At the HSE12 level, Ca2In in P-62m, #189 (lattice parameters set to Sr2In values) shows a density of states within about 0.2 eV of the Fermi level of 0.427 states/eV per atom, a shear modulus (Hill average) of 12.11 GPa, a Young's modulus (Hill average) of 26.97 GPa, an elastic constant C11 of 29.01 GPa, an elastic constant C12 of 5.97 GPa and an elastic constant C13 of 4.65 GPa. At the HSE06 level, InBi in P4/nmm, #129 (uniaxial strain ε = +1% along [110]) (remark: doubtful: the k-mesh, or the interpolation on it, may be too coarse) shows a density of states within about 0.2 eV of the Fermi level of 0.112 states/eV per atom. According to AM05, ZrFe2Sb in P63/mmc, #194 (remark: not the ground state) has a density of states within about 0.2 eV of the Fermi level of 0.892 states/eV per atom, a spin polarisation near the Fermi level of -24.33 % and a largest spin moment on one atom of 1.233 μB. According to r2SCAN, Pd5PbAs in P4/mmm, #123 (under biaxial strain of -1.6% in the (001) plane) (remark: doubtful) has a density of states within about 0.2 eV of the Fermi level of 0.360 states/eV per atom and an energy relative to the unstrained cell of 5.256 meV/atom. According to PBEsol, Ni7Sn in Fm-3m, #225 (at 4.5 GPa) has a density of states within about 0.2 eV of the Fermi level of 1.401 states/eV per atom, a spin polarisation near the Fermi level of -57.65 % and a largest spin moment on one atom of 0.520 μB. According to rev-vdW-DF2, ScPt2Ni in I4/mmm, #139 has a density of states within about 0.2 eV of the Fermi level of 1.143 states/eV per atom, a mean Fermi velocity of 2.255 10⁵ m/s, a spin polarisation near the Fermi level of -49.30 % and a largest spin moment on one atom of 0.414 μB. At the r2SCAN level, ordered GaInSe1.5Te1.5 in P2/m, #10 shows a density of states within about 0.2 eV of the Fermi level of 0.244 states/eV per atom. According to OFR2, CrCo2Ge in P4/mmm, #123 (under biaxial strain of +1.6% in the (110) plane) has a density of states within about 0.2 eV of the Fermi level of 0.424 states/eV per atom, a mean Fermi velocity of 2.648 10⁵ m/s, a spin polarisation near the Fermi level of 95.37 % and a largest spin moment on one atom of 2.203 μB. According to LDA, MoPt2 in Immm, #71 (under biaxial strain of +2% in the (010) plane) has a density of states within about 0.2 eV of the Fermi level of 0.624 states/eV per atom and a mean Fermi velocity of 5.063 10⁵ m/s. According to PBEsol, CSi7 in P-4m2, #115 (uniaxial strain ε = -1.5% along [110]) has a density of states within about 0.2 eV of the Fermi level of 0.063 states/eV per atom, an energy relative to the unstrained cell of 1.661 meV/atom and a uniaxial stress, positive in tension of -1.996 GPa. At the PBEsol level, MoS2 in P42/mnm, #136 shows a density of states within about 0.2 eV of the Fermi level of 0.559 states/eV per atom. At the LDA (VWN) level, Rh7Ag in Fm-3m shows a density of states within about 0.2 eV of the Fermi level of 1.601 states/eV per atom.